Computed values

| crystal | case | theory | remark | Si-B distance (bond to the leaving group) [Å] | Si-O distance (new bond) [Å] | angle between the new bond and the bond to the leaving group [degrees] |
|---|---|---|---|---|---|---|
| first intermediate in the aqueous cleavage of the Si-B bond of SiF3-BH3⁻ (a cluster model of boron-doped silicon) by F⁻ | 3 further explicit waters, etchant at 1 mol/L, associative path; at this point: adduct | B3LYP-D4/C-PCM | continuum solvation is poor at so high a charge | 2.000 | 1.740 | 127 |